DFT (r2SCAN) run on baddeleyite (zirconium dioxide), Zr self-interstitial, net charge +2 e finished: Bader charge of one Zr atom 0.0 Å from the defect center = 1.97 e, average partial charge from Bader analysis of 3 oxygen atoms 2.1 Å away from the defect center = -1.33 e, average partial charge from Bader analysis of 2 oxygen atoms 2.2 Å away from the defect center = -1.35 e, average partial charge from Bader analysis of 2 oxygen atoms 2.5 Å away from the defect center = -1.38 e, Bader charge of one Zr atom 2.6 Å from the defect center = 2.33 e, Bader charge of one Zr atom 2.8 Å from the defect center = 2.51 e
DFT (r2SCAN) run on ordered Hf0.5Zr0.5O2 (space group Pc, No. 7), complex formed by a W dopant on a Hf site and an O self-interstitial, polar orthorhombic phase, Hf and Zr in alternate (001) planes, charge 0, on the O site with 2 Hf at 2.04 to 2.13 Å and 1 Zr at 2.17 Å, atom: Zr with 8 O at 2.01 to 2.39 Å, 2.4 Å from the defect finished: ground-state Bader charge of Zr = 2.68 e, change in Zr Bader charge relative to the perfect crystal = 0.01 e